Simulation summary

Task: estimate the HSE06 result for CaMg28HgCr2O32 [Fmmm] (remark: the magnetic order is undecided).
Answer: magnetic moment 0.00 μB per atom

Task: estimate the r2SCAN result for a (210)-oriented surface of Ti6PtBi [Pm-3].
Answer: work function Φ 3.89 eV

Q: What does r2SCAN give for Fe2Ge [P-62m]?
A: The density ρ is 8.17 g cm⁻³, the energy relative to competing phases is 107 meV/atom, the energy of cohesion is 4.36 eV atom⁻¹ and the DOS at the Fermi level is 0.40 per eV per atom.

Task: estimate the r2SCAN result for RhTaO4 [I41md].
Answer: V/N 11.2 A^3/atom

Task: estimate the HSE06+D3 result for AgIn2AsSe2 [I-4m2].
Answer: V/N 27.1 A^3/atom

Q: What does r²SCAN+rVV10 give for TaNi2Te3 [P21/m]?
A: The layer exfoliation energy is 22.3 meV/Å² and the exfoliation energy excluding the vdW contribution is 5.7 meV/Å².

Q: What does r2SCAN give for a (10-2)-oriented surface of Mg3Au6In [P21/m]?
A: The surface energy σ is 0.75 J/m^2.

Task: estimate the a search for hops corrected in HSE06 (with a learned potential, which alone relaxed some or all structures) result for Mg2TiO2(BO3) [Pbam].
Answer: lowest barrier to long-range interstitial Cu migration with the HSE06 hybrid functional 0.71 eV

Q: What does r2SCAN give for ScCoPO [P4/nmm]?
A: The bulk modulus K is 127 GPa.

Task: estimate the HSE06 result for MgHg4Te5 [I-4m2].
Answer: calculated band-gap energy 0.44 eV

Task: estimate the r2SCAN result for Y4MgPd [F-43m].
Answer: enthalpy of formation -0.37 eV atom⁻¹

Q: What does r2SCAN give for Zr3Si [P42/n]?
A: The bulk modulus K is 117 GPa.

Q: What does r²SCAN+rVV10 give for Cd2SnSe4 [I-4]?
A: The V/N is 28.2 A^3/atom.

Task: estimate the r²SCAN+U (on a learned potential's structures, which DFT didn't relax again where its forces were small, with any size correction from that potential's own relaxations) result for double perovskite strontium nickel tungstate [I4/m].
Answer: copper interstitial migration energy along the most favorable pathway 0.572 eV

Q: What does r2SCAN give for a (001)-oriented surface of ScTiN2 [P4/mmm]?
A: The surface energy σ is 1.47 J/m^2.

Q: What does r²SCAN+rVV10 give for the neutral Te vacancy in Bi2SbTe3 [P-3m1]?
A: The ΔM_tot per vacancy is 0.00 μB.

Task: estimate the r2SCAN result for ScZr3Sb2 [I4mm].
Answer: V/N 22.8 A^3/atom

Task: estimate the HSE06 result for scheelite samarium vanadate (remark: 4f levels left out).
Answer: calculated band-gap energy 4.50 eV

Task: estimate the r2SCAN result for a (011)-oriented surface of K2MnO4 (potassium manganate(VI)) [Pnma].
Answer: surface energy σ 0.34 J/m^2

Q: What does r²SCAN+rVV10 give for the neutral Se vacancy in telluronevskite (Bi3TeSe2) (Se-rich limit)?
A: The defect formation enthalpy ΔH_f is 2.10 eV.

Task: estimate the DD-RSH-CAM with spin-orbit coupling result for Ca2ScGaO5 [Ima2].
Answer: calculated band-gap energy 6.00 eV

Task: estimate the r²SCAN+rVV10 result for Sr4Zr4O11 [Pm].
Answer: shear modulus μ 81 GPa and elastic modulus (E) 205 GPa

Task: estimate the r²SCAN+U result for Mg2Mn(PO4)2 [P21/c].
Answer: maximum on-site magnetic moment 4.26 μB, magnetization 0.00 T and FM stabilisation energy against the most favourable competing order -2 meV per magnetic atom

Q: What does r²SCAN+rVV10 give for palmierite-type Ba3Nb2O8?
A: The magnetic moment is 0.00 μB per atom.